Simulation summary

Calculations on an O atom (bonded to 2 In and 1 Ga; 3.02 Å from the defect) at an O vacancy holding one H (charge +1; as H on metal; the missing O was bonded to 3 In and 1 Zn; nearest metals Zn at 1.9 Å, In at 2.0 Å, In at 2.4 Å, In at 2.4 Å and Ga at 3.5 Å) in amorphous form of InGaZnO4 with DFT-r2SCAN (remark: not checked against measurements; a learned potential made the glass; without the cell's charged background, about 0.2 eV higher per unit of positive charge; with the core hole its sign may differ) yield an O 1s binding energy shift in the initial-state approximation, relative to the O mean in the pristine film of -0.30 eV and an initial-state ΔBE(O 1s) vs. the same atom without the defect of 0.09 eV.